First-principles data

r²SCAN+rVV10 run on Cd(NH3)4C2O4 (space group P-1) finished: formation energy = -0.67 eV per atom
PBEsol run on scandium zirconium molybdenum nitride Sc2Zr3MoN6 (space group C2/m) finished: magnetic moment = 0.00 μB per atom
LDA run on lanthanum copper phosphide LaCu4P2 (space group P42/mnm) finished: density = 7.59 g/cm³, states at Fermi level = 0.34 per eV per atom
HSE06 run on chalcopyrite silver selenogallate (space group I-42d) finished: calculated least direct gap = 1.44 eV; vs expt.: band gap 1.83 eV (direct)